Computed values

Compound  Case  Theory  Remark  XPS chemical shift of Ta 4f7/2 from the substrate component [eV]
clean, distorted cubic TaN(100) surface  surface Ta atom (bonded to 5 N, and to Cl of the adsorbate; 0.6 Å below the adsorbate-free surface's top heavy atom) beside reacted Cl2 (split into 2 × Cl (on Ta)), surface coverage 0.65 nm⁻²  RPBE ΔSCF on r2SCAN+rVV10 geometries  its lab check passed, but had no case like this; the thin slab distorts; the surface is metastable, as it has a lower form; the slab is probably too thin, so it may be 0.4 eV off; other products may be lower  -0.27